DFT results

Calculations on the etch step (*O)2SiF2 + HF(g) + H2O(g) → (*O)SiF3 + *OH + H2O(g) (HF breaking the Si-O back bond, with H2O as the proton's relay) on amorphous SiO2 with 4.1 F per nm² (at the Si that starts bonded to F at 1.56, F at 1.58, O at 1.60 and O at 1.61 Å, whose 1.61 Å bond breaks, 1.45 nm² cell) with HSE06-D3(BJ)//r2SCAN+rVV10 with a ωB97M-V cluster correction (remark: not checked against measurements; one patch of a glass that a learned potential made; one site of one small amorphous model; the surface is metastable, as it has a lower form) yield a pre-reaction coadsorption energy of the two molecules (negative values indicate binding) of -0.89 eV, an E(separated products) − E(separated reactants) of -0.34 eV, a reaction energy from separated reactants to adsorbed products of -0.89 eV and a desorption energy of the gas-phase product of 0.55 eV.